Computed values

Q: What does DD-PBE0 on HSE06 geometries give for the Au(Zr) defect in monoclinic zirconium oxide (charge 0, spin 1/2, about C1 symmetry, nucleus: Zr with 7 O at 2.06 to 2.25 Å, 4.77 Å from the atom with the most spin) (remark: this charge is never the stable one; the isotropic part lacks core polarization)?
A: The axial ⁹¹Zr hyperfine coupling b (A∥ = a + 2b) is -0.53 MHz.